First-principles data

According to DFT-HSE06, Ga2Ge3O16Zn7 in #3 has a computed E_gap of 3.72 eV.

According to DFT-r2SCAN, CuNi4Zr in #216 has a computed E_gap of 0.00 eV.

According to DFT-HSE06, BeMoO4 in I-4 has a computed E_gap of 5.62 eV.

According to DFT-HSE06, Bi2I12MgNaY in #149 has a computed E_gap of 3.67 eV.